Computed values

## amorphous Si3N4 with 4.3 NH2 and 4.3 NH per nm², bis(ethylcyclopentadienyl)ruthenium adsorbed on a full inhibitor layer of benzoic acid (bound by PhCOOH + NH2* → C7H5O2* + NH3; 4.3 per nm²), 1.16 nm² cell, gas at 10 Pa
transition-state theory on optB88-vdW//r2SCAN+rVV10 results
remark: not checked against measurements; one patch of a glass that a learned potential made; the slab has a lower form; with estimated vibrations
log10 of the equilibrium fractional coverage by the intact molecule at 250 °C, ignoring reactions: -6.3

## bare Ru(0001), AlCl3 adsorbed on a full inhibitor layer of aniline (bound by aniline → C6H6N* + ½ H2; 1.9 per nm²), less one molecule per cell,, 1.57 nm² cell, gas at 10 Pa
transition-state theory on optB88-vdW//r2SCAN+rVV10 results
remark: not checked against measurements; with estimated vibrations
log10 of the equilibrium fractional coverage by the intact molecule at 250 °C, ignoring reactions: 0.0

## a-Al2O3 slab with 7.2 surface OH per nm², bis(ethylcyclopentadienyl)ruthenium adsorbed on a full inhibitor layer of acetylacetone (enol) (bound by Hacac + OH* → C5H7O2* + H2O; 3.6 per nm²), less one molecule per cell,, 1.11 nm² slab cell, gas phase at 10 Pa
transition-state theory on HSE06-D3(BJ)//r2SCAN+rVV10 results
remark: not checked against measurements; one patch of a glass that a learned potential made; the slab has a lower form; with estimated vibrations
log10 of the equilibrium fractional coverage by the intact molecule at 250 °C, ignoring reactions: -7.8

## bare (100) face of TiN, tricarbonyl(trimethylenemethane)ruthenium adsorbed on a full inhibitor layer of butyltrihydroxysilane (bound by Si(nBu)(OH)3 → SiC4H11O3* + ½ H2; 5.6 per nm²), 1.78 nm² slab cell, gas phase at 10 Pa
transition-state theory on r2SCAN+rVV10 results
remark: not checked against measurements; its electronic state is in doubt; with estimated vibrations
log10 of the equilibrium fractional coverage by the intact molecule at 250 °C, ignoring reactions: -11.0

## a-SiO2 slab with 4.1 surface OH per nm², MoCl5 adsorbed on a full inhibitor layer of 1,2,4-triazole (bound by triazole + OH* → C2H2N3* + H2O; 3.4 per nm²), 1.45 nm² slab cell, gas phase at 10 Pa
transition-state theory on rev-vdW-DF2//r2SCAN+rVV10 results
remark: not checked against measurements; one patch of a glass that a learned potential made; the slab has a lower form; with estimated vibrations
log10 of the equilibrium fractional coverage by the intact molecule at 400 °C, ignoring reactions: -5.0

## clean (110) surface of tungsten, H2 adsorbed on a full inhibitor layer of 3-hexyne (bound by hexyne → C6H9* + ½ H2; 3.4 per nm²), 1.48 nm² slab cell, gas phase at 10 Pa
transition-state theory on rev-vdW-DF2//r2SCAN+rVV10 results
remark: r2SCAN+rVV10 missed its lab check on layers' densities and losses
log10 of the equilibrium fractional coverage by the intact molecule at 250 °C, ignoring reactions: -7.4

## bare amorphous HfO2 surface, MoCl5 adsorbed on a full inhibitor layer of aniline (bound by aniline → C6H6N* + H*; 1.7 per nm²), 1.19 nm² slab cell, gas phase at 10 Pa
transition-state theory on rev-vdW-DF2//r2SCAN+rVV10 results
remark: not checked against measurements; one patch of a glass that a learned potential made; with estimated vibrations
log10 of the equilibrium fractional coverage by the intact molecule at 400 °C, ignoring reactions: 0.0

## clean (111) surface of copper, RuO4 adsorbed on a full inhibitor layer of CF3COOH (bound by CF3COOH → C2O2F3* + ½ H2; 6.1 per nm²), 1.48 nm² slab cell, gas phase at 10 Pa
transition-state theory on r2SCAN+rVV10 results
remark: not checked against measurements; it binds more strongly between the inhibitors; rates may be too high at low temperature; with estimated vibrations
log10 of the equilibrium fractional coverage by the intact molecule at 250 °C, ignoring reactions: -9.7